Computed values

At the r2SCAN level, Si2GeSn (space group Pm) (+4.5% biaxial strain in the (010) plane) shows a lowest optical phonon frequency at Γ (imaginary shown as negative) of 55.64 cm-1.
At the GFN1-xTB (tight binding) level, 2H-WSSe (space group P6_3mc) (+1% biaxial strain in the (0001) plane) (remark: doubtful: it relaxed to a cell whose proportions differ from the given one's by over 8%) shows a lowest optical phonon frequency at Γ (imaginary shown as negative) of 22.74 cm-1.
At the PBEsol level, SnSi3Ge4 (space group P-43m) (+1% biaxial strain in the (001) plane) shows a lowest optical phonon frequency at Γ (imaginary shown as negative) of 67.64 cm-1.
At the PET-OMAD-S (machine-learned potential) level, AuCu3Sn4 (space group P-6m2) shows a lowest optical phonon frequency at Γ (imaginary shown as negative) of 32.21 cm-1.
At the PBE level, Mg3ZnO4 (space group Pm-3m) (+1.2% shear strain between [001] and [110]) shows a lowest optical phonon frequency at Γ (imaginary shown as negative) of 177.4 cm-1 and an average high-frequency dielectric constant of 3.725.
At the PBE level, YLuSe2F2 (space group R-3m) (+1.6% biaxial strain in the (0001) plane) shows a lowest optical phonon frequency at Γ (imaginary shown as negative) of 38.57 cm-1 and an average high-frequency dielectric constant of 5.462.
According to LDA, GaAlN2 (space group R3m) (+3% biaxial strain in the (0001) plane) has a lowest optical phonon frequency at Γ (imaginary shown as negative) of 183.7 cm-1.
According to PBEsol, GaAl2B3N6 (space group P3m1) (+3% shear strain between [11-20] and [1-100]) has a lowest optical phonon frequency at Γ (imaginary shown as negative) of 102.6 cm-1, an average high-frequency dielectric constant of 5.098 and an isotropically averaged refractive index n(λ → ∞) of 2.258.
According to PET-OMat-S (machine-learned potential), TiSiO4 (space group Cmmm) (+1.6% biaxial strain in the (010) plane) has a lowest optical phonon frequency at Γ (imaginary shown as negative) of -108.3 cm-1.
At the EAM (force field) level, Pd3Fe (space group Pm-3m) (on the lattice of Ni3Fe) shows a lowest optical phonon frequency at Γ (imaginary shown as negative) of 200.6 cm-1.
At the MEAM (force field) level, Ni3Pd (space group Fm-3m) shows a lowest optical phonon frequency at Γ (imaginary shown as negative) of 212.7 cm-1.
According to MACE-MPA-0+D3(BJ) (machine-learned potential), LaY2LuO6 (space group Pm) has a lowest optical phonon frequency at Γ (imaginary shown as negative) of 76.91 cm-1.
At the SevenNet-0 (machine-learned potential) level, YLuO3 (space group P3m1) shows a lowest optical phonon frequency at Γ (imaginary shown as negative) of 110.4 cm-1.
At the PBEsol level, A-type La2O3 (+3% uniaxial strain along [11-20]) shows a lowest optical phonon frequency at Γ (imaginary shown as negative) of 103.6 cm-1.
According to PET-OMAD-S (machine-learned potential), HfTiTaN3 (space group P3m1) has a lowest optical phonon frequency at Γ (imaginary shown as negative) of 107.0 cm-1.
According to MACE-MPA-0 (machine-learned potential), FeSi-type OsSi (space group P213) has a lowest optical phonon frequency at Γ (imaginary shown as negative) of 85.83 cm-1.
At the PET-MAD-S 1.6 (machine-learned potential) level, CdBe2N2 (space group P-3m1) shows a lowest optical phonon frequency at Γ (imaginary shown as negative) of 140.6 cm-1.
According to PBEsol, In2AlAs3 (space group I-4m2) (-2% uniaxial strain along [110]) has a lowest optical phonon frequency at Γ (imaginary shown as negative) of 42.12 cm-1.
At the Vashishta (force field) level, α-cristobalite SiO2 (-1.5% uniaxial strain along [001], other dimensions held) shows a lowest optical phonon frequency at Γ (imaginary shown as negative) of 55.51 cm-1.
According to SevenNet-0 (machine-learned potential), ZrWC2 (space group P-6m2) has a lowest optical phonon frequency at Γ (imaginary shown as negative) of 102.4 cm-1.
At the SevenNet-0+D3(BJ) (machine-learned potential) level, Ga4P2AsSb (space group Pmm2) shows a lowest optical phonon frequency at Γ (imaginary shown as negative) of 57.07 cm-1.
At the MACE-MPA-0 (machine-learned potential) level, V2N (space group P4_2/mnm) shows a lowest optical phonon frequency at Γ (imaginary shown as negative) of 31.97 cm-1.
At the GFN1-xTB (tight binding) level, a sheet of NbS2 shows a lowest optical phonon frequency at Γ (imaginary shown as negative) of 188.4 cm-1.
At the PBE level, Sc2InN3 (space group I4/mmm) (-1% biaxial strain in the (001) plane) shows a lowest optical phonon frequency at Γ (imaginary shown as negative) of 133.2 cm-1.